TiPdAg2 (space group No. 99); r2SCAN; g(E_F) 0.59 per eV per atom
Mg2NiIr3Ge4 (space group P-4m2); r2SCAN; g(E_F) 0.41 per eV per atom
Ni6RuPt5 (space group No. 71); r2SCAN; g(E_F) 1.10 per eV per atom
Zr3Ir5 (space group No. 65); r2SCAN; g(E_F) 0.42 per eV per atom
NiPdAuIn (space group No. 47); r2SCAN; g(E_F) 0.21 per eV per atom
CaRh6SbAs3 (space group No. 187); r2SCAN; g(E_F) 0.49 per eV per atom
SrRh2InSn (space group No. 129); r2SCAN; g(E_F) 0.45 per eV per atom
TiRh2 (space group No. 65); r2SCAN; g(E_F) 0.67 per eV per atom
Ca8Ir2Sn (space group No. 5); r2SCAN; g(E_F) 0.53 per eV per atom
Sc4IrAl12 (space group No. 229); r2SCAN; g(E_F) 0.31 per eV per atom
HfNb2Te2 (space group I4/mmm); r²SCAN+rVV10; g(E_F) 0.60 per eV per atom
GaGeSb (space group R-3m); r²SCAN+rVV10; g(E_F) 0.061 per eV per atom
Cs3Au3Tl (space group No. 12); r2SCAN; g(E_F) 0.27 per eV per atom
TaO2 (space group No. 141); r2SCAN; g(E_F) 0.21 per eV per atom
HfZr2IrAg2Al3 (space group No. 38); r2SCAN; g(E_F) 0.64 per eV per atom
Ca2ScPt3Ge4 (space group No. 115); r2SCAN; g(E_F) 0.47 per eV per atom
La3Mg (space group No. 139); r2SCAN; g(E_F) 1.13 per eV per atom
CaRh2Ga2 (space group No. 129); r2SCAN; g(E_F) 0.33 per eV per atom
ZrNiAl3 (space group No. 62); r2SCAN; g(E_F) 0.41 per eV per atom
PtB (space group No. 164); r2SCAN; g(E_F) 0.083 per eV per atom
Tl2CeU2S6 (space group No. 12); r²SCAN+rVV10; g(E_F) 0.29 per eV per atom
Y2Pt4CuP3 (space group No. 115); r2SCAN; g(E_F) 0.44 per eV per atom
Y4RhTeSe2 (space group No. 10); r²SCAN+rVV10; g(E_F) 0.65 per eV per atom
Sc6BiAs2Se3 (space group No. 12); r2SCAN; g(E_F) 0.42 per eV per atom
V12MoSn3 (space group Pmmm); r2SCAN; g(E_F) 1.04 per eV per atom
Tm2NiSn6 (space group No. 65); r2SCAN; g(E_F) 0.31 per eV per atom
Mn2PtGa (space group No. 123); r2SCAN; g(E_F) 0.39 per eV per atom
TaMoTe4 (space group No. 31); r²SCAN+rVV10; g(E_F) 0.38 per eV per atom
BaNi2Ge (space group No. 59); r2SCAN; g(E_F) 0.48 per eV per atom
Ti3Au2Ga3 (space group No. 71); r2SCAN; g(E_F) 0.57 per eV per atom
ZrPSe (space group No. 71); r2SCAN; g(E_F) 0.12 per eV per atom
BiNbNiSe3 (space group P21/m); r2SCAN; g(E_F) 0.38 per eV per atom